DFT results

Q: What does r2SCAN+rVV10 with HSE06 band edges give for zinc blende-structured BP(110) with a Ga(010) overlayer?
A: The electron barrier is 1.42 eV.

Q: What does r2SCAN with hybrid band edges give for the B2O3/GaN heterojunction (remark: a learned potential made the glass; this method failed a lab check: barrier for electrons)?
A: The electron barrier is 4.689 eV.

Q: What does r2SCAN+rVV10 with HSE06 band edges give for the Mo(100)/1L α-In2Se3 (octahedral In down) contact (remark: the sheet didn't stay whole; this method failed a lab check: a barrier's change between two contacts, against spectra)?
A: The electron barrier is 0.08 eV and the hole barrier is 1.458 eV.

Task: estimate the r2SCAN+rVV10 with HSE06 band edges result for the Sc(10-10)/1L MoSi2N4 contact (remark: this method failed a lab check: a barrier's change between two contacts, against spectra).
Answer: electron barrier -0.084 eV and hole barrier 2.461 eV

Task: estimate the r2SCAN with hybrid band edges result for the BaCaO2/GaN heterojunction (remark: a learned potential made the glass; this method failed a lab check: barrier for electrons).
Answer: electron barrier 1.171 eV

Q: What does r2SCAN+rVV10 with HSE06 band edges give for the P6_3/mmc Nb2AlC(10-10)/I4_1/a NbO2(100) interface (remark: this method failed a lab check: a barrier's change between two metals on one substrate)?
A: The electron barrier is 0.40 eV and the hole barrier is 1.12 eV.

Task: estimate the r2SCAN+rVV10 with HSE06 band edges result for the Pnma NiSi(001)/Pca2_1 ZrO2(100) interface (remark: this method failed a lab check: a barrier's change between two metals on one substrate).
Answer: electron barrier 1.15 eV and hole barrier 4.35 eV

Q: What does r2SCAN with HSE06 band edges give for a LuSi/InGaP2(001) Schottky contact (remark: this method failed its lab check)?
A: The electron barrier is 0.70 eV and the hole barrier is 1.03 eV.